DFT results

Q: What does DFT-r2SCAN give for Ga$_6$P$_2$AsSb$_3$ (space group P3m1) (ε$_{biax}$ = -1% in the (0001) plane)?
A: The strain normal to the (0001) plane is 0.429 %.

Task: estimate the DFT-r2SCAN result for InGa$_6$As$_3$Sb$_4$ (space group R3m) (ε$_{biax}$ = -1% in the (0001) plane).
Answer: strain normal to the (0001) plane 0.473 %

Task: estimate the DFT-HSE06 result for magnesium lead chloride (Mg$_2$PbCl$_6$) (space group P$\bar{3}$1m) (ε$_{biax}$ = +1.5% in the (0001) plane).
Answer: strain normal to the (0001) plane -1.811 %

Q: What does r2SCAN+rVV10 give for PtSSe (space group P3m1) (ε$_{biax}$ = -1.5% in the (0001) plane)?
A: The strain normal to the (0001) plane is 3.411 %.

Q: What does DFT-r2SCAN give for Hg$_3$Zn$_5$S$_5$Se$_3$ (space group P3m1) (ε$_{biax}$ = -1% in the (0001) plane)?
A: The strain normal to the (0001) plane is 0.708 %.

Task: estimate the DFT-HSE06 result for Cs2Rb2HgSb2 (space group R-3m) (-1% biaxial strain in the (0001) plane).
Answer: strain normal to the (0001) plane 0.448 %

Q: What does DFT-r2SCAN give for LaPdCuZn intermetallic (space group R3m) (ε$_{biax}$ = -0.5% in the (0001) plane)?
A: The strain normal to the (0001) plane is 0.540 %.

Q: What does r2SCAN+rVV10 give for manganese selenide (space group P$\bar{3}$m1) (ε$_{biax}$ = -2% in the (0001) plane)?
A: The strain normal to the (0001) plane is 2.154 %.

Q: What does DFT-PBEsol give for NpAlGa intermetallic (space group P6/mmm) (ε$_{biax}$ = +2.4% in the (0001) plane)?
A: The strain normal to the (0001) plane is -1.657 %.

Q: What does DFT-r2SCAN give for BaGe$_7$P$_{12}$ (space group R$\bar{3}$) (ε$_{biax}$ = -2% in the (0001) plane)?
A: The strain normal to the (0001) plane is 0.954 %.

Task: estimate the DFT-HSE06 result for CSi5 (space group R32) (+1% biaxial strain in the (0001) plane).
Answer: strain normal to the (0001) plane -0.191 %

Q: What does DFT-r2SCAN give for vanadium platinum silicide (VPt$_4$Si$_5$) (space group P3m1) (ε$_{biax}$ = +1.6% in the (0001) plane)?
A: The strain normal to the (0001) plane is -0.983 %.

Task: estimate the DFT-HSE06 result for α-Al$_4$SiC$_4$ (ε$_{biax}$ = -1% in the (0001) plane).
Answer: strain normal to the (0001) plane 0.276 %

Q: What does DFT-HSE06 give for Be2Zn5S7 (space group R3m) (+1% biaxial strain in the (0001) plane)?
A: The strain normal to the (0001) plane is -0.531 %.

Task: estimate the DFT-PBEsol result for potassium ruthenium bismuth oxide (KRuBi$_2$O$_6$) (space group R3) (ε$_{biax}$ = -1.2% in the (0001) plane).
Answer: strain normal to the (0001) plane 1.549 %

Q: What does DFT-HSE06 give for sodium lithium scandium sulfide (NaLiSc$_2$S$_4$) (space group P3m1) (ε$_{biax}$ = -1.5% in the (0001) plane)?
A: The strain normal to the (0001) plane is 0.683 %.

Q: What does DFT-r2SCAN give for TiVN2 (space group R-3m) (-0.75% biaxial strain in the (0001) plane)?
A: The strain normal to the (0001) plane is 0.601 %.

Task: estimate the DFT-r2SCAN result for NbW2Mo3Co7 (space group R3m) (-1.2% biaxial strain in the (0001) plane).
Answer: strain normal to the (0001) plane 0.887 %

Task: estimate the r2SCAN+rVV10 result for GeSb$_6$S$_{10}$ (space group R$\bar{3}$m) (ε$_{biax}$ = +1.5% in the (0001) plane).
Answer: strain normal to the (0001) plane -1.447 %

Task: estimate the DFT-r2SCAN result for zinc telluride (space group P6$_3$mc) (ε$_{biax}$ = +1% in the (0001) plane).
Answer: strain normal to the (0001) plane -0.559 %

Q: What does DFT-r2SCAN give for GeSi$_{12}$C (space group R3m) (ε$_{biax}$ = +0.5% in the (0001) plane)?
A: The strain normal to the (0001) plane is -0.198 %.

Task: estimate the DFT-PBEsol result for RuAg2Cu3 (space group P3m1) (+1.2% biaxial strain in the (0001) plane).
Answer: strain normal to the (0001) plane -0.899 %

Q: What does r2SCAN+D3(BJ) give for W2S3Se (space group R3m) (-1.2% biaxial strain in the (0001) plane)?
A: The strain normal to the (0001) plane is 0.623 %.

Q: What does DFT-PBEsol give for D019 Fe3Ga (space group P63/mmc) (+1.5% biaxial strain in the (0001) plane)?
A: The strain normal to the (0001) plane is -0.905 %.

Q: What does DFT-r2SCAN give for Ga$_5$AlN$_3$As$_3$ (space group P3m1) (ε$_{biax}$ = -1.2% in the (0001) plane)?
A: The strain normal to the (0001) plane is 0.614 %.

Q: What does DFT-r2SCAN give for Ba3FeTa2O9 (space group P-3m1) (-1.5% biaxial strain in the (0001) plane)?
A: The strain normal to the (0001) plane is 0.947 %.

Q: What does HSE06+D3 give for HgP2 (space group P63/mmc) (+1% biaxial strain in the (0001) plane)?
A: The strain normal to the (0001) plane is -0.212 %.

Q: What does DFT-HSE06 give for SnPbMg2Se2Te2 (space group P3m1) (-1% biaxial strain in the (0001) plane)?
A: The strain normal to the (0001) plane is 0.618 %.

Q: What does DFT-r2SCAN give for titanium zinc nitride (Ti$_2$ZnN) (space group P6$_3$/mmc) (ε$_{biax}$ = +2% in the (0001) plane)?
A: The strain normal to the (0001) plane is -1.040 %.

Q: What does HSE06+D3 give for zirconium tin sulfide (Zr$_2$SnS$_6$) (space group P$\bar{3}$m1) (ε$_{biax}$ = -2.4% in the (0001) plane)?
A: The strain normal to the (0001) plane is 1.062 %.

Task: estimate the DFT-r2SCAN result for scandium germanide (Sc$_5$Ge$_3$) (space group P6$_3$/mcm) (ε$_{biax}$ = +1.5% in the (0001) plane).
Answer: strain normal to the (0001) plane -0.674 %

Q: What does DFT-r2SCAN give for gold indium tin antimonide (Au$_4$In$_3$Sn$_3$Sb$_2$) (space group R3m) (ε$_{biax}$ = -0.5% in the (0001) plane)?
A: The strain normal to the (0001) plane is 0.778 %.